DFT results

orthorhombic HfZr3O8 [C222] | GGA-PBE | elastic Debye temperature: 378.8 K
MoSeTe [P-6m2] | SevenNet-0+D3(BJ) (machine-learned potential) | volume: 22.2 Å³/atom
trigonal W3VSe8 [P3m1] | GGA-PBE (remark: doubtful: it includes the strain energy of another functional's geometry) | formation energy: -0.57 eV/atom
rhombohedral YSc2Al2N5 [R3m], R3m chemical order, 10% hetero-pairs | WC | calculated band gap: 0.00 eV
Cd2HgF6 [Immm], +1% biaxial strain in the (100) plane | SevenNet-l3i5 (machine-learned potential) | energy relative to the unstrained cell: 0.870 meV/atom | mean in-plane stress, positive in tension: 0.971 GPa
K2OsH5Br [I4mm] | GGA-PBE (remark: not the ground state) | volume: 18.3 Å³/atom
trigonal LaYO3 (lanthanum yttriate) [P3m1] | GGA-PBEsol | volume: 14.6 Å³/atom
CdF2 (cadmium difluoride), ultrathin sheet | r²SCAN | mean electron effective mass: 0.54 m_e
monoclinic InGaN2 [Cm] | PET-MAD-S 1.6 (machine-learned potential) | volume: 13.3 Å³/atom
Ge2Sc2Te5 [P-3m1] | HSEsol | calculated smallest direct gap: 1.042 eV
rhombohedral CuSnO3 (copper metastannate) [R32] | GGA-PBEsol (remark: doubtful: the cell is unstable against strain in DFT) | elastic constant C11: 232.1 GPa | elastic constant C12: 183.4 GPa | elastic constant C13: 123.4 GPa | elastic constant C33: 238.5 GPa | elastic constant C44: 3.38 GPa
hexagonal Mo3SnS8 [P-6m2], biaxial ε_∥ = -0.5%, (0001) plane | GFN1-xTB (tight binding) | calculated band gap: 0.42 eV